DFT results

Br8H2KRe [P-1, No. 2] | HSE06 | calculated band gap 0.63 eV
F6GaRu [R-3, No. 148] | HSE06 | sizes of the largest moments within atomic spheres (Ru) 0.67 μB
ZnMn2F6 [P42/mnm] | r2SCAN+U | distance to the next valence band of its spin 0.00 eV
Li2PSe4Tl [I-42m, No. 121] | r2SCAN+rVV10 | calculated least direct gap 1.80 eV | calculated band gap with spin-orbit coupling 1.55 eV
Hg3Sb2Br2 [P-1] | r2SCAN+rVV10 | electrons per atom (filled shells, Hg 5d) 9.9 | band centre from the valence band top (filled shells, Hg 5d) -7.31 eV | electrons per atom (filled shells, Sb 5s) 1.9 | band centre from the valence band top (filled shells, Sb 5s) -9.28 eV | electrons per atom (filled shells, Sb 5p) 3.5 | band centre from the valence band top (filled shells, Sb 5p) -2.91 eV
NiAl2Br8 [C2/c] | r2SCAN+U+rVV10 | mean spins with what they induce (Ni) 2 μB
Bi5Mg4Rh2 [P2/m, No. 10] | r2SCAN | electrons per atom (filled shells, Rh 4d) 8.8 | band centre from the Fermi level (filled shells, Rh 4d) -2.23 eV | electrons per atom (filled shells, Bi 6s) 1.9 | band centre from the Fermi level (filled shells, Bi 6s) -11.01 eV | electrons per atom (filled shells, Bi 6p) 3.5 | band centre from the Fermi level (filled shells, Bi 6p) -2.87 eV
Bi2CuS5Zr [Cmc2_1, No. 36] | HSE06 | calculated band gap with spin-orbit coupling 0.00 eV
CrRu4Ti5 [P4/mmm, No. 123] | r2SCAN | interband ε2 (3 eV) 29 | interband ε2 (5 eV) 13
NbSbSi [P4/nmm, No. 129] | r2SCAN | mean Bader basin volume (Nb) 14.8 Å³ | mean Bader basin volume (Si) 16.5 Å³ | mean Bader basin volume (Sb) 23.6 Å³
Y3(SeO3)4F [P63] | r2SCAN | volume 15.8 Å³/atom
IrRh4Zn5 [P4/mmm, No. 123] | r2SCAN | states at the Fermi level 0.53 per eV per atom